Relaxed structures from a DFT study of V on Si's site at the C core of the Frank partial of vacancy type in SiC (P63mc)

They can include metastable forms and reference structures, such as a clean host or a free molecule. Learned potentials proposed many of the starting structures, and made any amorphous part.

The defect in the dipole's cell (C360Si359V, charge -1, net moment 2 μB), relaxed in r2SCAN:
720
Lattice="15.9459 -19.0004 0.0069 16.0182 19.0004 0.1043 0 0 12.3107" pbc="T T T"
Si 19.473 -8.432 0.047
C 14.192 -6.485 0.048
C 21.252 -8.995 0.051
C 19.479 -6.545 0.067
Si 15.979 -5.927 0.064
Si 21.235 -5.861 0.071
C 16.024 -4.057 0.096
C 21.25 -3.998 0.088
C 10.697 -3.71 0.064
Si 17.789 -3.434 0.099
Si 12.532 -3.323 0.098
C 17.861 -1.563 0.132
Si 16.122 -0.931 0.144
Si 21.351 -0.906 0.129
C 9.022 2.931 0.099
C 14.291 3.414 0.146
C 19.49 3.42 0.135
Si 10.734 3.756 0.133
Si 21.253 3.978 0.127
Si 16.031 4.057 0.136
C 10.7 5.62 0.104
Si 7.126 5.753 0.061
C 21.278 5.845 0.099
C 16.011 5.932 0.112
Si 12.462 6.383 0.108
Si 17.773 6.568 0.106
C 7.13 7.659 0.063
C 12.472 8.261 0.091
C 17.769 8.462 0.087
Si 10.663 8.689 0.082
Si 15.994 9.079 0.087
C 10.664 10.569 0.065
C 12.646 -1.491 0.177
Si 10.925 -0.824 0.199
C 16.109 0.933 0.169
C 21.255 0.918 0.237
C 10.992 0.962 0.226
Si 19.53 1.548 0.181
Si 14.374 1.554 0.184
V 9.007 0.936 0.489
Si 6.387 0.215 1.295
C 7.988 -3.337 1.434
Si 4.461 -2.314 1.433
C 4.509 -0.36 1.363
Si 0.795 0.322 1.44
C 25.278 0.461 1.43
C 16.792 -16.754 1.48
C 18.625 -14.203 1.525
C 13.239 -14.037 1.51
Si 15.035 -13.489 1.52
C 15.045 -11.569 1.546
C 9.733 -11.101 1.524
Si 13.288 -10.823 1.54
C 7.945 -8.392 1.507
Si 11.513 -8.148 1.542
C 6.16 -5.685 1.485
Si 7.966 -5.24 1.474
C 2.631 -2.904 1.455
Si 27.189 0.527 1.523
C 6.384 2.272 1.487
Si 2.673 2.875 1.478
Si 20.414 -13.521 1.55
C 20.405 -11.59 1.575
Si 18.611 -10.997 1.563
C 18.599 -9.096 1.58
C 13.266 -8.929 1.556
C 23.925 -8.744 1.601
Si 16.83 -8.455 1.576
Si 22.119 -8.302 1.595
C 16.842 -6.566 1.599
C 22.117 -6.436 1.607
C 11.516 -6.264 1.558
Si 18.608 -5.934 1.608
Si 13.335 -5.827 1.588
Si 23.865 -5.705 1.602
C 18.642 -4.063 1.632
C 13.386 -3.976 1.629
C 23.841 -3.888 1.602
Si 15.173 -3.413 1.639
Si 20.394 -3.4 1.633
Si 9.803 -3.011 1.603
Si 25.491 -2.964 1.598
C 29.112 -2.932 1.58
Si 24.222 -1.086 1.562
C 30.903 -0.306 1.557
C 27.373 2.521 1.579
Si 29.19 3.024 1.589
Si 8.073 3.325 1.622
Si 23.881 3.789 1.586
C 8.035 5.234 1.616
C 23.936 5.642 1.599
C 18.642 5.93 1.647
Si 25.756 5.998 1.611
Si 9.787 6.106 1.635
Si 15.127 6.538 1.648
Si 20.419 6.5 1.637
C 9.8 7.989 1.624
Si 7.985 8.379 1.604
C 15.125 8.425 1.629
C 20.419 8.385 1.621
Si 23.995 8.715 1.614
Si 13.332 8.946 1.627
Si 18.657 9.072 1.622
C 13.32 10.846 1.609
C 18.642 10.972 1.607
Si 11.511 11.306 1.603
Si 22.201 11.405 1.606
Si 16.859 11.632 1.606
C 11.496 13.22 1.593
C 16.842 13.555 1.589
Si 13.217 14.093 1.588
Si 18.638 14.169 1.584
Si 14.974 16.756 1.567
C 15.256 -1.548 1.679
C 20.483 -1.543 1.664
Si 13.526 -0.906 1.706
Si 18.725 -0.933 1.672
C 13.534 0.934 1.728
C 18.679 0.929 1.714
Si 16.948 1.563 1.704
C 11.676 3.331 1.687
C 16.892 3.44 1.677
C 22.095 3.354 1.668
Si 13.407 3.992 1.68
Si 18.642 4.052 1.671
C 13.373 5.846 1.652
C 9.869 -1.158 1.773
Si 11.783 1.514 1.761
Si 22.177 1.498 1.806
C 8.644 -0.163 2.21
C 7.226 -0.647 2.706
Si 7.147 -2.564 2.94
Si 3.569 0.301 2.934
Si 24.469 1.266 2.929
C 14.048 -16.692 3.019
Si 15.878 -16.1 3.025
Si 8.847 -7.857 3.047
C 8.83 -5.958 3.029
Si 5.3 -4.97 3.017
C 5.323 -3.037 2.985
C 1.724 -0.328 2.969
C 3.599 2.233 3.008
Si 5.42 2.9 3.037
C 15.919 -14.173 3.054
Si 17.717 -13.558 3.067
Si 12.385 -13.299 3.053
C 17.72 -11.638 3.095
C 12.387 -11.383 3.075
Si 15.945 -10.969 3.09
Si 21.267 -10.883 3.121
Si 10.638 -10.573 3.065
C 15.936 -9.073 3.108
C 21.253 -8.996 3.129
C 10.601 -8.68 3.074
Si 14.178 -8.364 3.101
Si 19.474 -8.433 3.125
Si 24.799 -8.035 3.141
C 14.192 -6.485 3.124
C 19.479 -6.546 3.144
C 24.8 -6.166 3.14
Si 15.979 -5.927 3.14
Si 21.235 -5.862 3.148
Si 10.655 -5.571 3.095
Si 26.52 -5.258 3.139
C 10.697 -3.702 3.14
Si 22.989 -3.309 3.14
C 26.492 -3.331 3.135
Si 28.159 -2.327 3.116
C 23.15 -1.418 3.124
C 28.074 -0.27 3.076
Si 29.964 0.354 3.096
C 24.705 3.095 3.109
Si 26.545 3.319 3.125
C 5.392 4.866 3.081
C 26.607 5.247 3.147
Si 7.123 5.751 3.143
Si 23.078 6.32 3.146
C 7.13 7.658 3.141
C 10.664 10.568 3.143
C 21.302 10.839 3.147
C 15.975 10.981 3.148
Si 14.175 11.555 3.144
Si 19.535 11.576 3.144
C 14.148 13.496 3.129
C 19.519 13.493 3.127
Si 15.928 14.187 3.125
C 15.905 16.116 3.108
Si 17.728 16.747 3.097
C 16.024 -4.057 3.171
C 21.25 -3.998 3.165
Si 17.789 -3.434 3.176
Si 12.537 -3.329 3.172
C 17.861 -1.563 3.207
C 12.659 -1.502 3.245
Si 16.12 -0.931 3.217
Si 21.351 -0.906 3.206
C 16.105 0.933 3.241
C 8.992 2.874 3.198
C 14.29 3.413 3.223
C 19.49 3.42 3.212
Si 10.738 3.753 3.218
Si 21.253 3.978 3.204
Si 16.031 4.056 3.213
C 10.692 5.612 3.185
C 21.278 5.844 3.177
C 16.011 5.931 3.19
Si 12.461 6.38 3.187
Si 17.773 6.568 3.183
C 23.078 8.198 3.152
C 12.47 8.258 3.169
C 17.769 8.462 3.165
Si 10.662 8.688 3.161
Si 21.322 8.947 3.157
Si 15.993 9.078 3.165
Si 10.942 -0.856 3.282
C 11.017 0.927 3.342
C 21.255 0.918 3.314
Si 19.53 1.548 3.258
Si 14.37 1.554 3.256
Si 9.202 1.031 3.501
Si 6.328 0.194 4.338
C 4.479 -0.373 4.445
C 7.989 -3.337 4.507
C 2.621 -2.91 4.535
Si 4.445 -2.324 4.512
Si 0.791 0.321 4.519
C 25.277 0.461 4.507
C 16.79 -16.755 4.558
C 18.624 -14.203 4.602
C 13.239 -14.037 4.588
Si 15.035 -13.489 4.598
Si 20.412 -13.521 4.627
C 15.045 -11.57 4.623
C 9.733 -11.101 4.601
Si 18.61 -10.997 4.64
Si 13.288 -10.823 4.617
C 13.266 -8.929 4.633
C 7.945 -8.393 4.585
Si 11.513 -8.148 4.618
C 11.516 -6.264 4.633
C 6.16 -5.686 4.562
Si 7.966 -5.239 4.554
Si 24.222 -1.086 4.639
C 30.901 -0.307 4.635
Si 27.19 0.527 4.601
C 6.352 2.272 4.566
Si 2.671 2.875 4.556
Si 14.972 16.755 4.646
C 20.405 -11.59 4.651
C 18.599 -9.096 4.658
C 23.925 -8.744 4.679
Si 16.83 -8.455 4.653
Si 22.119 -8.302 4.672
C 16.842 -6.566 4.676
C 22.116 -6.436 4.685
Si 18.608 -5.934 4.685
Si 13.336 -5.829 4.665
Si 23.865 -5.705 4.68
C 18.642 -4.063 4.709
C 13.39 -3.979 4.705
C 23.841 -3.888 4.679
Si 15.176 -3.414 4.715
Si 20.394 -3.4 4.71
Si 9.807 -3.011 4.686
Si 25.491 -2.964 4.676
C 29.112 -2.933 4.658
C 20.483 -1.543 4.74
Si 18.725 -0.934 4.748
C 27.373 2.521 4.657
Si 29.19 3.024 4.666
Si 8.039 3.31 4.711
C 22.095 3.354 4.746
Si 23.881 3.789 4.664
Si 18.643 4.051 4.748
C 8.032 5.221 4.694
C 23.936 5.642 4.676
C 13.373 5.845 4.73
C 18.641 5.929 4.725
Si 25.756 5.997 4.689
Si 9.781 6.103 4.717
Si 15.128 6.537 4.726
Si 20.419 6.499 4.715
C 9.799 7.986 4.702
Si 7.984 8.379 4.682
C 15.124 8.424 4.707
C 20.418 8.385 4.699
Si 23.995 8.715 4.692
Si 13.331 8.945 4.704
Si 18.657 9.071 4.701
C 13.32 10.845 4.686
C 18.641 10.97 4.687
Si 11.511 11.305 4.681
Si 22.201 11.404 4.685
Si 16.857 11.63 4.684
C 11.496 13.219 4.671
C 16.838 13.552 4.668
Si 13.217 14.092 4.666
Si 18.634 14.165 4.662
C 15.262 -1.551 4.755
Si 13.533 -0.912 4.779
C 13.553 0.93 4.808
C 18.679 0.928 4.789
Si 16.948 1.562 4.778
C 11.678 3.326 4.768
C 16.892 3.439 4.753
Si 13.41 3.993 4.758
C 9.93 -1.176 4.867
Si 11.816 1.51 4.856
Si 22.177 1.497 4.883
C 8.752 -0.075 5.159
C 7.275 -0.568 5.722
Si 7.174 -2.521 5.998
C 1.72 -0.328 6.049
Si 3.562 0.298 6.015
Si 24.469 1.266 6.006
C 14.048 -16.692 6.097
Si 15.878 -16.1 6.103
C 15.919 -14.174 6.132
Si 17.717 -13.558 6.145
Si 12.385 -13.299 6.131
Si 10.639 -10.573 6.143
Si 8.847 -7.857 6.124
C 8.831 -5.957 6.106
Si 5.31 -4.957 6.094
C 5.341 -3.013 6.059
C 3.591 2.232 6.088
Si 5.408 2.903 6.112
C 17.721 -11.638 6.173
C 12.388 -11.383 6.152
Si 15.945 -10.969 6.167
Si 21.266 -10.883 6.199
C 15.936 -9.073 6.186
C 21.252 -8.996 6.206
C 10.601 -8.68 6.151
Si 14.178 -8.365 6.178
Si 19.473 -8.432 6.202
Si 24.799 -8.034 6.219
C 14.194 -6.486 6.201
C 19.479 -6.545 6.222
C 24.8 -6.165 6.218
Si 15.98 -5.927 6.218
Si 21.235 -5.861 6.226
Si 10.659 -5.574 6.173
Si 26.52 -5.257 6.217
C 16.026 -4.058 6.248
C 21.249 -3.998 6.243
C 10.704 -3.708 6.217
Si 12.544 -3.334 6.249
Si 22.989 -3.309 6.218
C 26.492 -3.331 6.212
Si 28.159 -2.327 6.194
C 23.15 -1.418 6.201
C 28.074 -0.27 6.155
Si 29.964 0.354 6.175
C 24.705 3.095 6.187
Si 26.545 3.319 6.203
C 5.388 4.869 6.16
C 26.607 5.247 6.225
Si 7.121 5.75 6.22
Si 23.078 6.32 6.224
C 7.129 7.657 6.218
C 23.078 8.198 6.23
C 12.47 8.258 6.247
C 17.769 8.461 6.244
Si 10.662 8.687 6.238
Si 21.323 8.947 6.235
Si 15.993 9.078 6.243
C 10.664 10.568 6.221
C 21.303 10.84 6.226
C 15.975 10.981 6.226
Si 14.175 11.555 6.222
Si 19.538 11.58 6.222
C 14.147 13.495 6.208
C 19.526 13.5 6.204
Si 15.927 14.187 6.204
C 15.903 16.115 6.187
Si 17.725 16.746 6.176
Si 17.791 -3.435 6.253
C 17.865 -1.564 6.284
C 12.682 -1.508 6.325
Si 16.126 -0.933 6.294
Si 21.35 -0.906 6.284
C 16.115 0.931 6.319
Si 19.529 1.547 6.335
Si 14.383 1.552 6.335
C 8.991 2.868 6.273
C 14.293 3.413 6.3
C 19.49 3.42 6.289
Si 10.736 3.752 6.296
Si 21.252 3.977 6.282
Si 16.033 4.056 6.29
C 10.691 5.61 6.263
C 21.278 5.844 6.255
C 16.011 5.931 6.268
Si 12.461 6.379 6.265
Si 17.773 6.568 6.261
Si 10.972 -0.864 6.369
C 11.042 0.924 6.426
C 21.254 0.918 6.391
Si 9.224 1.029 6.563
Si 6.359 0.227 7.397
C 4.498 -0.361 7.516
C 16.79 -16.755 7.637
C 6.164 -5.68 7.639
Si 7.969 -5.231 7.627
C 7.997 -3.323 7.577
C 2.629 -2.905 7.612
Si 4.456 -2.311 7.587
Si 0.794 0.322 7.6
C 25.277 0.461 7.585
C 6.355 2.284 7.641
Si 2.67 2.875 7.635
C 18.623 -14.202 7.681
C 13.239 -14.037 7.665
Si 15.035 -13.489 7.676
Si 20.41 -13.519 7.706
C 15.046 -11.57 7.701
C 20.404 -11.588 7.73
C 9.733 -11.101 7.679
Si 18.61 -10.996 7.718
Si 13.288 -10.823 7.695
C 18.598 -9.096 7.735
C 13.267 -8.93 7.711
Si 16.829 -8.455 7.731
C 7.945 -8.392 7.663
Si 11.514 -8.15 7.695
C 11.519 -6.269 7.71
Si 13.338 -5.831 7.743
C 29.112 -2.932 7.736
Si 24.222 -1.086 7.717
C 30.902 -0.306 7.715
Si 27.189 0.527 7.679
C 27.373 2.521 7.735
Si 29.19 3.024 7.745
Si 23.881 3.789 7.742
C 11.496 13.22 7.749
C 16.842 13.554 7.745
Si 13.217 14.093 7.744
Si 18.638 14.17 7.739
Si 14.973 16.756 7.725
C 23.925 -8.743 7.756
Si 22.118 -8.302 7.75
C 16.841 -6.566 7.755
C 22.116 -6.435 7.763
Si 18.608 -5.934 7.764
Si 23.864 -5.705 7.757
C 18.641 -4.062 7.788
C 13.395 -3.983 7.783
C 23.841 -3.888 7.757
Si 15.18 -3.416 7.793
Si 20.393 -3.4 7.788
Si 9.816 -3.011 7.759
Si 25.491 -2.964 7.753
C 15.273 -1.553 7.833
C 20.483 -1.543 7.819
Si 18.725 -0.934 7.828
Si 8.042 3.314 7.786
C 11.683 3.328 7.843
C 16.893 3.439 7.831
C 22.095 3.354 7.824
Si 13.414 3.994 7.835
Si 18.643 4.051 7.826
C 8.032 5.224 7.77
C 23.936 5.642 7.754
C 13.374 5.846 7.807
C 18.642 5.929 7.803
Si 25.756 5.998 7.766
Si 9.78 6.105 7.794
Si 15.129 6.538 7.803
Si 20.419 6.5 7.792
C 9.799 7.988 7.778
Si 7.984 8.381 7.758
C 15.125 8.425 7.785
C 20.419 8.386 7.777
Si 23.995 8.716 7.77
Si 13.331 8.946 7.782
Si 18.658 9.073 7.779
C 13.32 10.845 7.764
C 18.642 10.973 7.764
Si 11.511 11.306 7.758
Si 22.203 11.408 7.762
Si 16.859 11.632 7.762
C 9.945 -1.177 7.937
Si 13.55 -0.912 7.858
C 13.568 0.929 7.886
C 18.681 0.928 7.868
Si 11.835 1.514 7.933
Si 16.951 1.561 7.858
Si 22.177 1.497 7.961
C 8.765 -0.064 8.205
C 7.287 -0.557 8.787
C 5.349 -3.007 9.135
Si 7.182 -2.513 9.07
C 1.734 -0.325 9.129
Si 3.585 0.303 9.092
Si 24.469 1.266 9.084
C 14.049 -16.692 9.175
Si 15.878 -16.1 9.182
C 15.92 -14.173 9.21
Si 17.717 -13.557 9.224
Si 12.385 -13.299 9.208
C 12.387 -11.383 9.23
Si 15.945 -10.969 9.245
Si 10.638 -10.573 9.221
C 10.601 -8.679 9.229
Si 8.847 -7.855 9.201
C 8.832 -5.953 9.182
Si 10.661 -5.579 9.247
Si 5.313 -4.952 9.17
C 28.074 -0.27 9.232
C 3.598 2.236 9.167
Si 5.415 2.909 9.189
C 5.389 4.872 9.237
C 17.721 -11.637 9.251
Si 21.266 -10.882 9.276
C 15.936 -9.073 9.264
C 21.251 -8.994 9.284
Si 14.178 -8.364 9.257
Si 19.473 -8.432 9.28
Si 24.799 -8.034 9.297
C 14.192 -6.485 9.282
C 19.478 -6.545 9.3
C 24.8 -6.165 9.296
Si 15.979 -5.927 9.297
Si 21.234 -5.861 9.304
Si 26.52 -5.257 9.294
C 16.024 -4.057 9.329
C 21.249 -3.998 9.321
C 10.711 -3.718 9.288
Si 17.79 -3.435 9.333
Si 12.549 -3.336 9.325
Si 22.989 -3.309 9.296
C 26.491 -3.33 9.29
Si 28.159 -2.326 9.272
C 23.15 -1.418 9.279
Si 29.965 0.354 9.253
C 8.999 2.874 9.345
C 24.705 3.095 9.264
Si 26.545 3.32 9.281
C 26.607 5.247 9.303
C 10.692 5.615 9.338
Si 7.12 5.756 9.294
C 21.278 5.844 9.333
C 16.012 5.932 9.345
Si 23.078 6.32 9.301
Si 12.462 6.381 9.342
Si 17.774 6.569 9.339
C 7.128 7.662 9.293
C 23.078 8.199 9.307
C 12.47 8.259 9.324
C 17.77 8.463 9.321
Si 10.662 8.689 9.315
Si 21.323 8.949 9.313
Si 15.994 9.079 9.32
C 10.664 10.569 9.298
C 21.305 10.842 9.303
C 15.976 10.983 9.304
Si 14.176 11.556 9.3
Si 19.539 11.582 9.3
C 14.149 13.497 9.285
C 19.53 13.504 9.281
Si 15.93 14.189 9.281
C 15.908 16.118 9.265
Si 17.733 16.75 9.254
C 17.863 -1.564 9.365
C 12.695 -1.512 9.398
Si 10.994 -0.867 9.43
Si 16.124 -0.933 9.377
Si 21.351 -0.906 9.362
C 16.117 0.931 9.4
Si 19.529 1.547 9.414
Si 14.386 1.553 9.417
C 14.295 3.414 9.377
C 19.49 3.42 9.368
Si 10.742 3.758 9.372
Si 21.252 3.977 9.36
Si 16.034 4.057 9.368
C 11.059 0.921 9.489
C 21.254 0.918 9.47
Si 9.252 1.042 9.619
Si 6.398 0.252 10.487
C 4.529 -0.357 10.602
C 16.793 -16.754 10.715
C 13.239 -14.037 10.743
C 7.945 -8.392 10.739
C 6.165 -5.678 10.716
Si 7.969 -5.229 10.705
C 8.001 -3.319 10.656
C 2.637 -2.9 10.69
Si 4.469 -2.306 10.665
Si 0.798 0.323 10.675
C 25.277 0.461 10.663
C 6.372 2.291 10.719
Si 2.674 2.876 10.713
C 18.625 -14.202 10.759
Si 15.035 -13.489 10.753
Si 20.413 -13.52 10.785
C 15.046 -11.569 10.779
C 20.405 -11.589 10.808
C 9.733 -11.1 10.757
Si 18.611 -10.996 10.796
Si 13.288 -10.823 10.773
C 18.598 -9.096 10.813
C 13.267 -8.929 10.789
C 23.925 -8.743 10.834
Si 16.83 -8.455 10.809
Si 22.118 -8.302 10.828
Si 11.514 -8.149 10.774
C 16.841 -6.566 10.833
C 22.116 -6.435 10.84
C 11.517 -6.266 10.791
Si 18.608 -5.934 10.842
Si 13.335 -5.828 10.824
Si 23.864 -5.705 10.835
C 23.841 -3.888 10.835
Si 9.826 -3.031 10.824
Si 25.491 -2.964 10.831
C 29.113 -2.932 10.813
Si 24.222 -1.086 10.795
C 30.904 -0.306 10.791
Si 27.189 0.528 10.756
C 27.373 2.521 10.812
Si 29.19 3.025 10.822
Si 23.881 3.789 10.819
C 8.031 5.237 10.839
C 23.936 5.642 10.832
Si 25.756 5.998 10.844
Si 7.984 8.38 10.835
Si 23.995 8.716 10.847
C 13.32 10.846 10.841
C 18.643 10.975 10.842
Si 11.511 11.306 10.836
Si 22.203 11.409 10.839
Si 16.86 11.633 10.839
C 11.496 13.22 10.826
C 16.845 13.557 10.823
Si 13.217 14.093 10.821
Si 18.642 14.173 10.817
Si 14.974 16.757 10.801
C 18.641 -4.063 10.866
C 13.389 -3.976 10.867
Si 15.175 -3.413 10.874
Si 20.393 -3.4 10.866
C 15.261 -1.55 10.918
C 20.483 -1.543 10.897
Si 13.533 -0.906 10.944
Si 18.725 -0.934 10.907
C 18.68 0.928 10.948
Si 16.949 1.562 10.939
Si 8.068 3.326 10.866
C 11.685 3.336 10.916
C 16.893 3.44 10.91
C 22.095 3.354 10.901
Si 13.414 3.996 10.912
Si 18.643 4.052 10.904
C 13.376 5.848 10.884
C 18.642 5.93 10.88
Si 9.783 6.108 10.872
Si 15.129 6.539 10.881
Si 20.419 6.5 10.87
C 9.8 7.99 10.855
C 15.125 8.426 10.862
C 20.419 8.386 10.854
Si 13.332 8.947 10.86
Si 18.658 9.073 10.856
C 9.963 -1.206 10.975
C 13.56 0.933 10.963
Si 11.82 1.521 11.009
Si 22.177 1.497 11.039
C 8.835 -0.127 11.182
C 7.389 -0.525 11.893
Si 5.318 -4.951 12.249
C 5.361 -2.997 12.214
Si 7.205 -2.519 12.168
C 1.733 -0.325 12.203
Si 3.583 0.304 12.168
Si 24.469 1.266 12.162
C 3.602 2.235 12.243
C 14.049 -16.692 12.252
Si 15.878 -16.099 12.258
C 15.92 -14.173 12.288
Si 17.718 -13.557 12.301
Si 12.385 -13.299 12.286
C 17.721 -11.637 12.329
C 12.387 -11.383 12.308
Si 15.945 -10.969 12.323
Si 10.638 -10.573 12.298
C 15.936 -9.073 12.342
C 10.601 -8.679 12.307
Si 14.178 -8.364 12.335
Si 8.846 -7.856 12.279
C 8.829 -5.956 12.26
Si 10.657 -5.575 12.33
Si 28.16 -2.326 12.349
C 28.074 -0.27 12.309
Si 29.965 0.354 12.329
Si 5.423 2.901 12.265
C 24.705 3.095 12.342
C 5.394 4.866 12.317
C 15.908 16.118 12.341
Si 17.732 16.75 12.33
Si 21.268 -10.883 12.355
Si 24.799 -8.035 12.374
C 24.8 -6.165 12.373
Si 26.52 -5.257 12.372
Si 22.989 -3.309 12.374
C 26.492 -3.33 12.368
C 23.15 -1.418 12.357
Si 26.545 3.32 12.358
C 26.607 5.247 12.38
Si 23.078 6.32 12.379
C 23.078 8.199 12.384
Si 21.323 8.948 12.39
C 21.304 10.841 12.379
C 15.975 10.983 12.381
Si 14.176 11.556 12.377
Si 19.541 11.583 12.377
C 14.149 13.497 12.362
C 19.532 13.507 12.36
Si 15.93 14.189 12.358
